Q: What does PW6B95-D3(BJ)//ωB97X-D3(BJ) give for the formation of RhH(CH2CHCH2)I(CO)2 from Rh(CH2CHCH2)(CO)2 and HI by gas-phase oxidative addition (remark: the same calculation in ωB97M-V missed its lab check on activation energies; part of the path wasn't followed, so the barrier may be higher)?
A: The ΔH‡(298 K) relative to separated reactants on the singlet surface is -1.4 kJ/mol.